Simulation summary

Task: estimate the SevenNet-0 (machine-learned potential) result for the (0001) surface of Fe (space group R-3m) (13.5 Å film).
Answer: E_surf 1.3 J/m2
Measurements on Fe (bcc, Im-3m) find a mean surface energy of 2.1 J/m².

Q: What does HSEsol give for PtPd3In4 (space group R-3m)?
A: The density of states N(E) averaged over approximately E_F ± 0.4 eV is 0.293 states/eV per atom.

Task: estimate the DFT (r2SCAN) result for 2H-silicon carbide (space group P6₃mc).
Answer: strong-absorption edge at α = 10 × 10⁴ cm⁻¹ 5.305 eV, 589 nm reflectivity 20.32 %, RI at 589 nm 2.642, absorption index k at 589 nm 0.000, RI at 193 nm 4.324 and absorption index k at 193 nm 1.406
As measured, it has a refractive index of 2.6686 (2H, at 500 nm).

Q: What does DFT (r2SCAN) give for Pd₈SbSe₂ (space group C2/m)?
A: The a-axis length is 14.93 Å, the cell parameter along the b axis is 4.070 Å, the cell parameter along the c axis is 6.250 Å, the ρ_calc is 10.47 g/cm^3, the average nearest-neighbor distance is 2.583 Å and the conventional unit cell angle β is 109.1 °.

Task: estimate the SOGGA11 result for a Mg-on-In substitution (Mg(In)) in HfPd₂In (space group P4/mmm) (ε_biaxial = +1.6%, strain plane (001) in the ordered-cell basis, doping level 1/8).
Answer: density of states N(E) averaged over approximately E_F ± 0.4 eV 0.521 states/eV per atom

Task: estimate the BLYP+D3(BJ) result for the (110) surface of InGaP2 (space group Pmc21) (10.3 Å film) (remark: doubtful: it includes the strain energy of another functional's geometry).
Answer: E_surf 0.9 J/m2

Task: estimate the DFT (r2SCAN) result for Ga substituting for Mg (site 2 of 5) in Mg14InSn (space group P4/mmm) (1 in 28).
Answer: a-axis length 6.310 Å, cell parameter along the c axis 8.933 Å, average distance from the dopant site to its 12 nearest neighbors 3.121 Å and ΔV_atom/V_atom -1.379 %

Task: estimate the PBEsol+SOC result for WNi₂ (space group P6/mmm).
Answer: density of states N(E) averaged over approximately E_F ± 0.2 eV 0.768 states/eV per atom

Task: estimate the DFT (PBEsol) result for ordered Ta₀.₇₅Nb₀.₂₅Ru (space group I4/mmm) (remark: doubtful: the cell and its end members may not have kept one structure).
Answer: enthalpy of mixing ΔH_mix from the P4/mmm end members TaRu and NbRu -0.552 meV per atom

Task: estimate the DFT (PBEsol) result for Cr₂Rh (space group Fd3̄m).
Answer: density of states N(E) averaged over approximately E_F ± 0.4 eV 0.884 states/eV per atom

Q: What does DFT (r2SCAN) give for the (11-20) surface of K4BeP2 (space group R-3m) (13.8 Å film)?
A: The calculated E_g is 0.9 eV.

Task: estimate the SevenNet-l3i5 (machine-learned potential) result for the (101) surface of Fe₅CoNi₄ (space group P4/m) (8.9 Å thick).
Answer: E_surf 2.4 J/m2